[HISS] Ti5O2, (001) film, about 8 Å thick, with Hf for the outermost Ti: work function = 2.85 eV
[r2SCAN+SOC] orthorhombic MoPtPd(110) surface (space group Imm2, orthorhombic), t_film = 11.2 Å: work function = 5.14 eV